DFT results

We ran PBEsol on FeRuRhGe (F-43m) and found that its density is 10.54 g/cm³, its mean distance to the nearest neighbour is 2.572 Å, its lattice constant a is 5.940 Å and its mean distance from the Fe site to its 8 nearest neighbours is 2.572 Å. When Na2TlSbSe4 (I-42m, #121) is calculated with r2SCAN-L (remark: doubtful), the mean electron effective mass is 3.27 m_e. When HfSe3 (hafnium selenide) (P21/m, #11) (shear strain of +0.75% between the [100] and [010] directions) is calculated with HSE06+D3(BJ), the lowest optical phonon at the zone centre (negative if imaginary) is 51.62 cm⁻¹. We ran rVV10 on TaWV2S8 (tantalum tungsten vanadium sulfide) (Pmm2, #25) (biaxially strained by +0.8% in the (010) plane) and found that its volume is 19.0 Å³/atom. When the V-Au compound V5Au (Cmmm, #65) is calculated with PBEsol, the lowest optical phonon at the zone centre (negative if imaginary) is 115.9 cm⁻¹. We ran PBEsol on CsTlInNbTe4 (I222) and found that its volume is 37.2 Å³/atom. When Zr2C (zirconium carbide) (P-31m, #162) is calculated with SevenNet-0 (machine-learned potential), the volume is 17.0 Å³/atom. We ran r2SCAN+D3(BJ) on AlN (aluminum nitride) (Fm-3m, #225) (under biaxial strain of +1% in the (001) plane, other dimensions fixed) and found that its calculated band gap is 5.23 eV. Measurements on unstrained AlN (P63mc) find a band gap of 6.1 eV. We ran rigid-ion Morse (force field) on CaO (calcium oxide) (P63/mmc, #194) (biaxially strained by +0.75% in the (0001) plane) and found that its energy relative to the unstrained cell is 1.134 meV/atom and its mean in-plane stress, positive in tension is 1.742 GPa. We ran PBE0-1/3+SOC on CsAuF6 (cesium gold fluoride) (R-3m, #166) (biaxially strained by +0.5% in the (0001) plane) and found that its volume is 19.8 Å³/atom. We ran PBEsol on hexagonal InGaO3 (uniaxial [11-20] strain of -2.25%) (remark: without LO-TO splitting) and found that its highest zone-center phonon frequency is 649 cm-1. We ran SevenNet-l3i5 (machine-learned potential) on the Sc-Zn-Ga-Al compound ScZnGaAl (Pmmm, #47) and found that its lowest optical phonon at the zone centre (negative if imaginary) is 100.3 cm⁻¹.